{"formula": "SiO2(10-10) (α-quartz) hydroxylated with 7.6 vicinal silanols per nm²", "case": "C atom (in C2H6Al; bonded to 3 H and Al; one of 2 alike) of the adsorbed product of the step O-H* + AlMe3 → O-AlMe2* + CH4, coverage 0.76 × 10¹⁴ cm⁻²", "xc": "PBEsol ΔSCF on r²SCAN+rVV10 geometries", "remark": "its lab check passed, but had no case like this; the product may have lower forms", "BE(C 1s) relative to E_vac of the surface prior to adsorption (single-line experimental calibration) [eV]": 288.64}
{"formula": "hydroxyl-covered monoclinic HfO2(-111) with OH densities of 2.3 nm⁻² (terminal) and 2.3 nm⁻² (bridging)", "case": "C atom (bonded to 2 H, N and C) of intact adsorbed HNEtMe, coverage 0.76 × 10¹⁴ cm⁻²", "xc": "r²SCAN ΔSCF on r²SCAN+rVV10 geometries", "remark": "its lab check passed, but had no case like this", "BE(C 1s) relative to E_vac of the surface prior to adsorption (single-line experimental calibration) [eV]": 290.87}
{"formula": "hydroxylated α-Al2O3(0001), with 15.3 bridging OH per nm²", "case": "C atom (in a molecule with no bond to the surface; bonded to 2 H, N and C) of intact adsorbed (3-aminopropyl)triethoxysilane, coverage 0.73 per nm²", "xc": "r²SCAN ΔSCF on r²SCAN+rVV10 geometries", "remark": "its lab check passed, but had no case like this", "BE(C 1s) relative to E_vac of the surface prior to adsorption (single-line experimental calibration) [eV]": 290.68}